First-principles data

titanium aluminide [P4/mmm], unsupported Ø 0.56 nm nanowire with [100] axial orientation, made, Al3Ti3 repeat unit of 6 atoms, indices of the 4-atom cell by DFT (r2SCAN) (remark: magnetic here, unlike the bulk, perhaps spuriously; functionals differ widely on its moments; another spin state competes) -> electronic density of states at the Fermi energy, N(E_F) 0.177 states/(eV atom)
titanium nitride [Fm-3m], randomly distributed S_N substitutional defects, 2.9 defects per 100 lattice sites, i.e. 6% of the N sublattice by r2SCAN on PBEsol geometries -> electronic density of states at the Fermi energy, N(E_F) 0.40 states/(eV atom)
amorphous phase of Ta72N18O10, quenched from the melt by r2SCAN on PBEsol geometries (remark: a learned potential made the glass) -> Fermi-level density of states 0.50 states/(eV atom)
PtAl2 [Fm-3m], free-standing 0.56 nm diameter [110] nanowire, 6 atoms per repeat, as Al4Pt2 by PBEsol + non-self-consistent spin-orbit coupling on rescaled r2SCAN geometries (remark: partly reconstructed from the ideal cut) -> electronic density of states at the Fermi energy, N(E_F) 0.733 states/(eV atom)
amorphous phase of Ti36Al24C40, quenched from the melt by r2SCAN on PBEsol geometries (remark: some light atoms bonded to each other; not fully relaxed; a learned potential made the glass) -> Fermi-level density of states 0.37 states/(eV atom)
titanium disilicide [Cmcm], unsupported Ø 1.36 nm nanowire with [100] axial orientation, made, wire stoichiometry Ti12Si24, 36 atoms in the 1D unit cell by DFT (r2SCAN) (remark: magnetic here, unlike the bulk, perhaps spuriously; functionals differ widely on its moments; its moments gain little, and may vanish with more k-points) -> electronic density of states at the Fermi energy, N(E_F) 0.533 states/(eV atom)
cobalt disilicide [Fm-3m], vacancies created by randomly removing Si atoms, starting from ferromagnetic order, with defects on 18% of silicon positions, or 12.1 out of 100 sites in the crystal by LDA on PBEsol geometries (remark: the lattice partly rebuilt itself on relaxing; a cell changed shape, which a film might not allow; not fully relaxed) -> electronic density of states at the Fermi energy, N(E_F) 0.38 states/(eV atom)
niobium disilicide [P6_222], unsupported Ø 0.58 nm nanowire with [10-10] axial orientation, made, wire stoichiometry Nb5Si10, 15 atoms in the 1D unit cell by DFT (r2SCAN) (remark: partly reconstructed from the ideal cut) -> electronic density of states at the Fermi energy, N(E_F) 0.396 states/(eV atom)
HfN [Fm-3m], free-standing 1.69 nm thick (111) film, 13 atomic layers, both faces Hf-terminated by RPBE on rescaled r2SCAN geometries (remark: functionals differ widely on its moments; another spin state competes) -> electronic density of states at the Fermi energy, N(E_F) 0.382 states/(eV atom)
ZrSi2 [Cmcm], free-standing 0.84 nm diameter [001] nanowire, 12 atoms per repeat, as Zr4Si8 by PBEsol on rescaled r2SCAN geometries -> electronic density of states at the Fermi energy, N(E_F) 0.818 states/(eV atom)
tungsten [Im-3m], randomly distributed As_W substitutional defects, c = 3.0/100 per lattice site by r2SCAN on PBEsol geometries -> electronic density of states at the Fermi energy, N(E_F) 0.40 states/(eV atom)
Al2La [Fd-3m], vacancies created by randomly removing Al atoms, 5.9 defects per 100 lattice sites, i.e. 9% of the Al sublattice by DFT (PBEsol) -> electronic density of states at the Fermi energy, N(E_F) 0.57 states/(eV atom)
amorphous phase of Ir24Ta36N40, quenched from the melt by r2SCAN on PBEsol geometries (remark: its elements have begun to separate, so it may depend on the cell's size; a learned potential made the glass) -> Fermi-level density of states 0.33 states/(eV atom)
amorphous phase of LaSi2, quenched from the melt by r2SCAN on PBEsol geometries (remark: a learned potential made the glass) -> Fermi-level density of states 0.40 states/(eV atom), excess energy over the I41/amd crystal 0.247 eV/atom
OsAl [Pm-3m], unsupported Ø 0.96 nm nanowire with [100] axial orientation, made, wire stoichiometry Al8Os8, 16 atoms in the 1D unit cell by PBEsol + non-self-consistent spin-orbit coupling on rescaled r2SCAN geometries (remark: partly reconstructed from the ideal cut) -> electronic density of states at the Fermi energy, N(E_F) 0.882 states/(eV atom)
scandium trialuminide [Pm-3m], randomly distributed Ta_Sc substitutional defects, 2.9 defects per 100 lattice sites, i.e. 12% of the Sc sublattice by r2SCAN on PBEsol geometries -> electronic density of states at the Fermi energy, N(E_F) 0.30 states/(eV atom)